Simulation summary

Crystal	Symmetry	System	Functional	Remark	Magnetic moment [μB per atom]
Ca2MnO6Sb	C2/m, No. 12	sheared by +2.4% between the [001] and [010] axes	AK13	not the ground state	0.40
Fe2Mn3Pt	P-3m1, No. 164	biaxially strained by -3.6% in the (0001) plane	LDA	-	1.75
Au4Cu3Fe	Pmmm, No. 47	-	HSE06	doubtful: it relaxed to a cell whose proportions differ from the given one's by over 8%	0.42
NpSb2	P4/nmm, No. 129	-	LDA	not the ground state	1.08
FeNi5	P-62m, No. 189	-	r²SCAN	-	1.08
ZrMnPt2	I-4m2	spins 120° spiral	AM05	-	0.00
MnSn3Sr	Pm-3m, No. 221	-	r²SCAN	not the ground state	0.00
BaNi3Si	P4/nmm, No. 129	constrained to the BaAu3Si lattice	PBEsol	-	0.07